Computed values

An In atom (bonded to 4 O and 1 H; to 6 O without the defect; 1.80 Å from the defect) at interstitial H (charge -1; as H on metal; nearest metals Zn at 1.7 Å, In at 1.8 Å, In at 2.8 Å, Ga at 3.3 Å and Zn at 3.5 Å) in InGaZnO4 (amorphous, quench rate = 3 K/ps) was studied in DFT-r2SCAN (remark: such values missed their lab check, which had only other elements; a learned potential made the glass; usually not the lowest form at this charge), where its ¹¹⁵In NMR quadrupolar coupling parameter C_Q equals 133 MHz and its η (EFG) equals 0.35.